First-principles data

La3YSc3AlO12 (P1); HSE06; calculated direct gap Eg^dir 6.01 eV
niobium phosphide (NbP) (P-6m2, hexagonal); r2SCAN; E_f -1.10 eV per atom
CuNiF8 (C2/c); HSE06; calculated direct gap Eg^dir 1.71 eV
Ti3Nb2Fe3Ru2Sb5 (Imm2, orthorhombic), (121)-oriented surface; PBEsol; surface energy 1.79 J/m²
Nb3P4 (C2/m, monoclinic); r²SCAN+rVV10; volume 15.9 Å3/atom
WN (Pm-3m); r2SCAN; G-modulus 245 GPa; Young's modulus (Y) 603 GPa [experiment: WN (phase not stated): Young's modulus 390 GPa (single crystal)]
YNb3C3 (P1, triclinic); PBEsol; volume 13.6 Å3/atom
Ni11Ir (P-3m1, trigonal); r2SCAN; E_f 0.01 eV per atom